Computed values

* NiMoF6 (space group R-3): WC net magnetic moment μ 0.00 μB/atom
* Rb4SeTe (space group R-3m): PBEsol static ε_r 6.2